DFT-PBEsol run on ordered Cd0.5Zn0.5S (P3m1) finished: theoretical bandgap energy = 1.31 eV
DFT-HSE06 run on Sc2GaN3 (scandium gallium nitride) (P-3m1) finished: theoretical min. direct gap = 3.223 eV
DFT-PBEsol run on Ba2MnVSb4 (barium manganese vanadium antimonide) (I-4m2), (001) plane strained biaxially by +3% (remark: not the ground state) finished: volume per atom = 29.3 A^3/atom
DFT-r2SCAN run on Li2AgSb (Cmcm) finished: formation energy from the elements = -0.47 eV atom⁻¹